DFT results

1. TiSSe [R3m], sheet, 2 layers: PBE+D3(BJ) (remark: doubtful: the smearing may have much effect on the result) ionization energy 6.18 eV
2. wolframite InTaO4 [P2/c], (001) surface, 10.3 Å film: HSE06 hybrid DFT ionization energy 7.83 eV
3. BC8 Si, (110) face, 14.1 Å thick hydrogen-passivated film: DFT (PBE) ionization energy 4.31 eV
4. alpha-PbF2 [Pnma], (010) surface, 9.6 Å film: HSE06@PBE ionization energy 7.14 eV
5. GeSSe, atomically thin sheet, biaxially strained in-plane by -1%: HSE06 hybrid DFT (remark: doubtful) ionization energy 6.08 eV
6. ZrSiC2 [R3m], (11-20) surface, 6.6 Å film: DFT (PBE) ionization energy 3.58 eV
7. MoO3-II [P21/m], sheet, 2 layers: DFT (PBEsol) ionization energy 8.22 eV; vs experimental value: MoO3 (Pnma): ionisation energy 9.5 eV
8. Bi2Se3, atomically thin sheet: HSE06 hybrid DFT ionization energy 6.37 eV
9. wurtzite CdO [#186], (10-10) face, 6.3 Å thin film: PBE+D3(BJ) ionization energy 5.89 eV
10. α-PbO2-type GeO2, (001) face, 7.2 Å thin film: HSE06@PBE ionization energy 8.81 eV
11. AgScS2 [R3m], (11-20) surface, 5.6 Å film: DFT (PBE) ionization energy 5.65 eV
12. WMoO6 [#6], atomically thin sheet, layer count 2: r2SCAN meta-GGA (remark: doubtful) ionization energy 7.99 eV